orthorhombic LiInTeS in I2_12_12_1, #24
functional: strained cells' levels (r2SCAN, without spin-orbit coupling)
hole deformation potential Ξh: 1.4 eV

trigonal Ag2GaAlO4 in P-3m1, #164, temperature: 300, bands: hse06, carriers: holes, doping: 19
functional: strained cells' levels (r2SCAN, without spin-orbit coupling)
hole deformation potential Ξh: 3.6 eV